a-HfO₂ with a surface OH coverage of 6.7 per nm², reaction O-H* + Hf(NMe2)4 → O-Hf(NMe2)3* + HNMe2 (Hf(NMe2)4 = tetrakis(dimethylamido)hafnium) at a full inhibitor layer of 1-octanethiol (bound by OctSH + OH* → C8H17S* + H2O; 4.2 per nm²), surface cell area 1.19 nm², p = 10 Pa
functional: transition-state theory on optB88-vdW//r²SCAN+rVV10
remark: not checked against measurements; from a constrained structure, not a true saddle; one patch of a glass that a learned potential made; with estimated vibrations
log10 k_fwd (k_fwd in s⁻¹, adsorbed reactant) at 250 °C: -42.5